Calculated properties

## polar orthorhombic (Pca21) ZrO₂ with Ni on 3.12% of the cation sites and compensating vacancies on 1.56% of the O sites, stress-free, one quasi-random Zr31NiO63 cell
r²SCAN results
remark: not checked against measurements
Hill bulk modulus: 198 GPa
Hill shear modulus: 99 GPa

## bare MgO (100) substrate, Si atom (bonded to N and 3 C) of intact adsorbed SiMe3(NMe2), coverage 0.71 per nm²
HSE06 ΔSCF on r2SCAN+rVV10 geometries results
remark: not checked against measurements
core-level Si 2p3/2 binding-energy shift (relative to Si bonded to N and 3 C in gaseous SiMe3(NMe2)): -0.13 eV

## (0001)-oriented α-Al₂O₃ with a hydroxylated surface (15.3 bridging OH sites/nm²), band of the Al-O stretch of OH bonded to two Al and Hf (mixed with the motion of the slab's own bonds; skeletal bend at Al bonded to six O; one mode per cell) at the reacting site before the step O-HfCl3* + H2O → O-HfCl2(OH)* + HCl (earlier: HfCl4 binds at O-H and loses Cl as HCl), 1.4 nm² cell
r2SCAN+rVV10 results
remark: not checked against measurements; less sure, as it couples to atoms that were held
infrared intensity (per cell, field normal to the surface): 12 km/mol

## Si–Cl bond cleavage in SiCl₂(OH)-Cl by F⁻ in aqueous solution, 3 further explicit waters, etchant at 1 mol/L, associative path
r2SCAN-D4/SMD//B3LYP-D4 results
remark: this method missed its lab check; the change with temperature is unreliable
log10 of the Eyring rate per bond in s⁻¹ (80 °C, 1 mol/L of etchant): 6.4

## rutile tin dioxide, O-site H
DD-RSH-CAM results
distance from the H atom to its nearest neighbour, Sn (charge +1): 2.13 Å
displacement of the H atom from the lattice site (charge +1): 0.02 Å

## adsorbed TiI on Si/Ti-terminated Ti₅Si₃(0001)
r2SCAN+rVV10//rev-vdW-DF2 results
remark: the same calculation in rev-vdW-DF2 missed its lab check; run without spin, with rev-vdW-DF2's change with spin added; some starts fell apart, so it may be short-lived
formation energy (against Ti(s), HI(g) and H2(g)): -2.68 eV

## iridium [Fm3̄m], Hf solute–vacancy exchange jump into a neighboring Ir site, 2.72 Å jump with fractional vector 0, 0.5, 0.5
RPBE + a wind-force scattering model results
remark: the same calculation in r2SCAN missed its lab check; its sign is often wrong in transition metals
electron-wind coefficient K, the wind's effective charge times the resistivity (negative if pushed along the electron flow) (current along the jump): 82 μΩ cm

## two-atom system of uncharged Cu and Ru in free space, lowest electronic state found, head-on collision, by centre-of-mass energy
scalar-relativistic PBE0 results
remark: not checked against measurements
distance of closest approach (at 1000 eV): 0.607 Å
distance of closest approach (at 3000 eV): 0.4336 Å

## dissociative ionization of gas-phase Mo(O)H by electron impact to give MoO⁺ + H + 2e⁻
r2SCAN-D4//ωB97X-D3(BJ) results
remark: not checked against measurements; a ground state's spin is unsure
thermochemical threshold energy at 0 K: 10.56 eV

## fluorinated β-Ga₂O₃(010) with 11.6×10¹⁴ F/cm², reaction Ga* + F* + Ga(NMe2)3(g) → Ga(NMe2)* + GaF(NMe2)2(g) at a top Ga atom (originally bonded to 3 F and 2 O), 1.37 nm² cell
ωB97M-V//r2SCAN+rVV10 results
remark: not checked against measurements; the surface is metastable, as it has a lower form
reaction energy of the ligand's uptake: -1.24 eV

## cubic Sc2O3 [Ia-3], As on Sc's site, on the 8a site with 6 O neighbours at a mean 2.12 Å, with the pure elements as reservoirs
rev-vdW-DF2 with HSE06 band edges results
remark: not checked against measurements
formation energy with Fermi level in mid gap: 7.11 eV
most stable charge with Fermi level in mid gap: 0.00 e

## zinc blende Si₀.₅Ge₀.₅, interstitial Si, an ordered alloy, charge 0, C1 symmetry, local vibrational mode: the 4th highest of 4, mostly of atoms other than the defect's Si, in a phonon gap
r²SCAN results
remark: its lab check passed, but had no case like this
harmonic wavenumber: 280 cm-1
harmonic wavenumber (³⁰Si in place of ²⁸Si at the defect's Si): 280 cm-1